the MoSi2(110) surface step Mo(OH)Cl4(a) → MoOCl4(a) + H(a) (tetragonal phase, Mo/Si-terminated) was studied in harmonic transition-state theory on RPBE//rev-vdW-DF2, where its lg(k_fwd/s⁻¹) at 200 °C equals 0.1, its lg(k_fwd/s⁻¹) at 300 °C equals 2.3, its lg(k_fwd/s⁻¹) at 400 °C equals 3.9 and its 300 °C reverse rate constant per site at unit coverages, log10(k/s⁻¹) equals 1.7. Within harmonic transition-state theory on RPBE//rev-vdW-DF2, the surface reaction HI* + Br* → HBr* + I* on the Mo(110) surface is found to have a log10 of the forward rate constant in site⁻¹ s⁻¹ at 200 °C and unit coverages of 10.4, a log10 of the forward rate constant in site⁻¹ s⁻¹ at 300 °C and unit coverages of 10.7, a log10 of the forward rate constant in site⁻¹ s⁻¹ at 400 °C and unit coverages of 11.0 and a 300 °C reverse rate constant per site at unit coverages, log10(k/s⁻¹) of 11.5. Within harmonic transition-state theory on RPBE//rev-vdW-DF2, the surface step CH3C(CH)C(CH2)CH3* + O* → CH3C(CH)C(CH)CH3* + OH* on the (10-11) face of ruthenium is found to have a log10 of the forward rate constant in site⁻¹ s⁻¹ at 200 °C and unit coverages of 1.4, a log10 of the forward rate constant in site⁻¹ s⁻¹ at 300 °C and unit coverages of 3.6, a log10 of the forward rate constant in site⁻¹ s⁻¹ at 400 °C and unit coverages of 5.1 and a 300 °C reverse rate constant per site at unit coverages, log10(k/s⁻¹) of 3.9. Within harmonic transition-state theory on rev-vdW-DF2, the CH3CH(CH2)NC(CH3)NC(CH2)CH3* fragmentation step giving CH3C(CH2)NC(CH3)N* + CH3CHCH2* on an Cu(111) slab (remark: this method missed its lab check on barriers) is found to have a lg(k_fwd/s⁻¹) at 200 °C of 1.3, a lg(k_fwd/s⁻¹) at 300 °C of 3.5, a lg(k_fwd/s⁻¹) at 400 °C of 5.0 and a 300 °C reverse rate constant per site at unit coverages, log10(k/s⁻¹) of 4.6. Within harmonic transition-state theory on RPBE//rev-vdW-DF2, the Langmuir–Hinshelwood step IrCl3* + Si(CH3)3* → IrCl2* + SiCl(CH3)3* on Ir(111) is found to have a log10 of the forward rate constant in site⁻¹ s⁻¹ at 200 °C and unit coverages of -4.4, a log10 of the forward rate constant in site⁻¹ s⁻¹ at 300 °C and unit coverages of -1.3 and a log10 of the forward rate constant in site⁻¹ s⁻¹ at 400 °C and unit coverages of 0.8. Within harmonic transition-state theory on optB88-vdW//rev-vdW-DF2, bond cleavage in Mo(NH3)F* yielding Mo(NH2)F* and H* on the Mo/N-terminated (001) facet of β-phase Mo2N (remark: the same calculation in rev-vdW-DF2 missed its lab check on barriers) is found to have a lg(k_fwd/s⁻¹) at 200 °C of 7.2, a lg(k_fwd/s⁻¹) at 300 °C of 7.9, a lg(k_fwd/s⁻¹) at 400 °C of 8.5 and a 300 °C reverse rate constant per site at unit coverages, log10(k/s⁻¹) of -2.2. *SiHCH2CHCH2 → *SiCH2CHCH2 + *H on the Ni/Si-terminated NiSi(111) facet was studied in harmonic transition-state theory on optB88-vdW//rev-vdW-DF2 (remark: the same calculation in rev-vdW-DF2 missed its lab check on barriers; the surface itself rearranges; the saddle is mainly another motion than the bond's breaking), where its lg(k_fwd/s⁻¹) at 200 °C equals 5.0, its lg(k_fwd/s⁻¹) at 300 °C equals 6.4 and its lg(k_fwd/s⁻¹) at 400 °C equals 7.4. bond cleavage in SiH4* to yield SiH3* and H* on Rh(111) with an acetylacetonate adlayer of 1.3 ligands nm⁻² (1.57 nm² cell, acac: acetylacetonate) was studied in harmonic transition-state theory on optB88-vdW//rev-vdW-DF2 (remark: the same calculation in rev-vdW-DF2 missed its lab check on clean surfaces' barriers; it may split as it lands; the path may rise further; only an estimate, as no saddle converged; further bonds break past the saddle), where its lg(k_fwd/s⁻¹) at 200 °C equals 12.3, its lg(k_fwd/s⁻¹) at 300 °C equals 12.3 and its lg(k_fwd/s⁻¹) at 400 °C equals 12.3. the decomposition of adsorbed Co(CH3CH(CH3)NC(CH2)NCH(CH3)CH3) to an adsorbed Co atom and adsorbed CH3CH(CH3)NC(CH2)NCH(CH3)CH3 on the Si-terminated (111) surface of CoSi2 was studied in harmonic transition-state theory on rev-vdW-DF2 (remark: this method missed its lab check on barriers; the saddle has no imaginary mode on a rigid slab; DFT didn't follow the whole path; the saddle is mainly another motion than the bond's breaking), where its lg(k_fwd/s⁻¹) at 200 °C equals 0.0, its lg(k_fwd/s⁻¹) at 300 °C equals 2.3, its lg(k_fwd/s⁻¹) at 400 °C equals 4.0 and its 300 °C reverse rate constant per site at unit coverages, log10(k/s⁻¹) equals 1.3. H transfer from adsorbed SiH2Br2 to the Si/Ti-terminated C54-TiSi2(131) surface (unit cell with a < b < c) to give SiHBr2* and H* was studied in harmonic transition-state theory on r2SCAN+rVV10//rev-vdW-DF2 (remark: the same calculation in rev-vdW-DF2 missed its lab check on barriers; an adsorbate has partly split; the barrier may be too low, as DFT didn't follow the whole path; it probably has a faster way to split), where its lg(k_fwd/s⁻¹) at 200 °C equals 9.8, its lg(k_fwd/s⁻¹) at 300 °C equals 10.4 and its lg(k_fwd/s⁻¹) at 400 °C equals 10.8. Within harmonic transition-state theory on r2SCAN+rVV10//rev-vdW-DF2, *(CH3)3CN → *CH3C(CH2)(CH3)N + *H on Al3Ta(110) (Al-terminated) (remark: the same calculation in rev-vdW-DF2 missed its lab check on barriers) is found to have a lg(k_fwd/s⁻¹) at 200 °C of -6.9, a lg(k_fwd/s⁻¹) at 300 °C of -3.5, a lg(k_fwd/s⁻¹) at 400 °C of -1.1 and a 300 °C reverse rate constant per site at unit coverages, log10(k/s⁻¹) of 4.7. the reaction Ta(NH)Br4* → Ta(NH)Br3* + Br* on N-terminated ε-TaN(10-11) was studied in harmonic transition-state theory on RPBE//rev-vdW-DF2, where its lg(k_fwd/s⁻¹) at 200 °C equals 12.1, its lg(k_fwd/s⁻¹) at 300 °C equals 12.2, its lg(k_fwd/s⁻¹) at 400 °C equals 12.2 and its 300 °C reverse rate constant per site at unit coverages, log10(k/s⁻¹) equals 3.2. Within harmonic transition-state theory on optB88-vdW//rev-vdW-DF2, the reaction TaI5* + SiI3* → TaI4* + SiI4* on Si-terminated TaSi2(10-12) (remark: the same calculation in rev-vdW-DF2 missed its lab check on barriers; close to its periodic image, so may depend on the cell's size; a lower path, on which other bonds change too, may exist; the barrier may be far too high, as the path may not begin at the reactant's lowest pose; further bonds break past the saddle) is found to have a log10 of the forward rate constant in site⁻¹ s⁻¹ at 200 °C and unit coverages of 6.1, a log10 of the forward rate constant in site⁻¹ s⁻¹ at 300 °C and unit coverages of 7.3, a log10 of the forward rate constant in site⁻¹ s⁻¹ at 400 °C and unit coverages of 8.1 and a 300 °C reverse rate constant per site at unit coverages, log10(k/s⁻¹) of 10.0. the elementary step *HI → *H + *I on the Si-terminated tetragonal WSi2(112) surface was studied in harmonic transition-state theory on r2SCAN+rVV10//rev-vdW-DF2 (remark: the same calculation in rev-vdW-DF2 missed its lab check on barriers), where its lg(k_fwd/s⁻¹) at 200 °C equals 13.0, its lg(k_fwd/s⁻¹) at 300 °C equals 12.9, its lg(k_fwd/s⁻¹) at 400 °C equals 12.8, its 300 °C reverse rate constant per site at unit coverages, log10(k/s⁻¹) equals -4.3 and its common logarithm of the reaction probability per molecule striking the surface from the gas at 300 °C equals 0.0. Within harmonic transition-state theory on optB88-vdW//rev-vdW-DF2, CH3CHOH(a) → CH3CHO(a) + H(a) on the Co(0001) facet (remark: the same calculation in rev-vdW-DF2 missed its lab check on barriers) is found to have a lg(k_fwd/s⁻¹) at 200 °C of 7.7, a lg(k_fwd/s⁻¹) at 300 °C of 8.7, a lg(k_fwd/s⁻¹) at 400 °C of 9.5 and a 300 °C reverse rate constant per site at unit coverages, log10(k/s⁻¹) of 2.1. Within harmonic transition-state theory on r2SCAN+rVV10//rev-vdW-DF2, the splitting of cyclo[CH2CH2CH2CH2CH2CH2CHCH] into cyclo[CH2CH2CH2CHCH2CH2CHCH] and atomic hydrogen on silicon-terminated PtSi(011) (all species adsorbed, axes b < a < c) (remark: the same calculation in rev-vdW-DF2 missed its lab check on barriers) is found to have a lg(k_fwd/s⁻¹) at 200 °C of -9.5, a lg(k_fwd/s⁻¹) at 300 °C of -5.6, a lg(k_fwd/s⁻¹) at 400 °C of -2.9, a 300 °C reverse rate constant per site at unit coverages, log10(k/s⁻¹) of -9.3 and a common logarithm of the reaction probability per molecule striking the surface from the gas at 300 °C of -5.2.